With PBEsol, we obtain for the Hg_Zn defect (site 2 of 3) in Zn9Mg2Ca [C2/m] (substituted fraction x = 1/27) a substitution energy of 0.17 eV.

Calculations on I substituting for Te in AgBiTe2 [R-3m] (1 in 14) with LDA (remark: doubtful: it includes the strain energy of another functional's geometry) yield a substitution energy of -0.60 eV.

With optPBE-vdW, we obtain for Y substituting for Sc (11-fold site) in Sc6WSb2 [P31m] (1 in 18) (remark: doubtful: it includes the strain energy of another functional's geometry) a substitution energy of -0.22 eV.

Calculations on the Ca_Mg defect in RhMgSb [F-43m] (substituted fraction x = 1/8) with optB88-vdW (remark: doubtful: it includes the strain energy of another functional's geometry) yield a substitution energy of -0.82 eV.

With r²SCAN+SOC, we obtain for Li substituting for Ag in Ca2Ag [I4/mmm] (1 in 9) a substitution energy of 0.63 eV.

With PET-OMAD-S (machine-learned potential), we obtain for Al substituting for Zn in La2Zn2AsSbO2 [P4mm] (1 in 8) a substitution energy of 0.22 eV.

Calculations on the Ge_Bi defect (site 1 of 2) in BiAs2S4 [P1] (substituted fraction x = 1/4) with r²SCAN+rVV10 yield a substitution energy of 0.76 eV.

With PET-OMAD-S (machine-learned potential), we obtain for the As_Te defect in stannite-type CdCu2GeTe4 (substituted fraction x = 1/16) a substitution energy of 0.45 eV.

With HSE06, we obtain for the Cu_Ru defect in RuMo3 [Pm-3n] (substituted fraction x = 1/8) (remark: doubtful: it includes the strain energy of another functional's geometry) a substitution energy of 0.72 eV.

With SevenNet-l3i5+D3(BJ) (machine-learned potential), we obtain for N substituting for O in Ba2Y2Ge2O [I4/mmm] (1 in 5) a substitution energy of 2.80 eV.

Calculations on a vanadium-for-niobium substitution (site 1 of 4) in Nb4Ta2As3P3 [Cm] (substituted fraction x = 1/12) with rev-vdW-DF2 (remark: doubtful: it includes the strain energy of another functional's geometry) yield a substitution energy of 0.52 eV.

With PBEsol, we obtain for the Al_Be defect in BeSrF4 [P2_1/c] (substituted fraction x = 1/8) a substitution energy of 2.72 eV.

With PBEsol, we obtain for the Ga_Co defect in Al2CuCo2 [R-3m] (substituted fraction x = 1/14) a substitution energy of -0.63 eV.

Calculations on the Ge_Al defect (4-fold site) in Al3ZnAg4La2 [C222] (substituted fraction x = 1/9) with HSE06 yield a substitution energy of -0.25 eV.

Calculations on the Sb_S defect (next to 2 Sn and 1 Zr) in Sn2TiZrS8 [P2/m] (substituted fraction x = 1/16) with HSE06+D3(BJ) yield a substitution energy of 2.36 eV.

Calculations on As substituting for Se (site 2 of 3) in Pb7S4Se3 [P1] (1 in 6) with HSE06 (remark: doubtful: it includes the strain energy of another functional's geometry) yield a substitution energy of 1.48 eV.

With r²SCAN+SOC, we obtain for the Sc_Zr defect in InZr2N [P6_3/mmc] (substituted fraction x = 1/16) (remark: doubtful: it includes the strain energy of another functional's geometry) a substitution energy of -0.38 eV.

Calculations on the In_Zn defect in Ga2ZnMg5 [P6_3/mmc] (substituted fraction x = 1/6) with WC (remark: doubtful: it includes the strain energy of another functional's geometry) yield a substitution energy of 0.31 eV.

Calculations on the Bi_Se defect in AlCuSeTe [I2_12_12_1] (substituted fraction x = 1/8) with r2SCAN yield a substitution energy of 2.47 eV.

With LDA, we obtain for As substituting for Se (site 2 of 2) in ZnIn2S2Se2 [P1] (1 in 10) (remark: doubtful: it includes the strain energy of another functional's geometry) a substitution energy of 1.84 eV.

With PBEsol, we obtain for the Si_P defect (site 2 of 2) in Al6GaP4As3 [Imm2] (substituted fraction x = 1/8) a substitution energy of 2.46 eV.

With PBEsol, we obtain for the Re_In defect in In2Ge2O7 [Fd-3m] (substituted fraction x = 1/8) a substitution energy of 3.25 eV.

With r²SCAN+rVV10, we obtain for a vanadium-for-titanium substitution in AlCo5NbTi [P4/mmm] (substituted fraction x = 1/4) a substitution energy of 0.81 eV.

With r2SCAN, we obtain for Ti substituting for Sc in Sc2In2AlN5 [R-3m] (1 in 8) a substitution energy of 1.48 eV.

With PET-OMat-S (machine-learned potential), we obtain for the Br_I defect (site 2 of 4) in CdI3 [C2] (substituted fraction x = 1/36) (remark: doubtful: it relaxed to a cell whose proportions differ from the given one's by over 8%) a substitution energy of 0.01 eV.

With r2SCAN, we obtain for the Pt_Co defect in CoMn3V2Si2 [R3m] (substituted fraction x = 1/4) a substitution energy of 0.37 eV.

With SevenNet-0 (machine-learned potential), we obtain for the Sn_Ni defect in hcp Ni (substituted fraction x = 1/36) a substitution energy of -0.29 eV.

With SevenNet-l3i5 (machine-learned potential), we obtain for S substituting for O (next to 2 Cu) in Ba2CuO3 [Immm] (1 in 15) a substitution energy of 2.34 eV.

Calculations on the Ge_Sn defect in SnSr2O4 [P4_2/ncm] (substituted fraction x = 1/4) with HSE06 (remark: doubtful: this method may have relaxed the cell to another structure than the given one) yield a substitution energy of -0.18 eV.

Calculations on Ge substituting for Bi in a sheet of CuZnBi (1 in 8) with PBEsol yield a substitution energy of 0.51 eV.

With HSE06, we obtain for the Ag_Mo defect in Chevrel-phase Mo3Te4 (substituted fraction x = 1/12) a substitution energy of 1.52 eV.

Calculations on the Ni_Co defect in Co2FeScC [P4/mmm] (substituted fraction x = 1/12) with SevenNet-0 (machine-learned potential) yield a substitution energy of -0.19 eV.